First-principles data

GGA-PBEsol predicts that ordered Mg$_{0.5}$Hg$_{0.5}$PbP$_2$ (I-4) has a cell volume per atom of 26.4 Å³/atom. r²SCAN predicts that BeSiP2 (I-42d) has a cell volume per atom of 16.7 Å³/atom.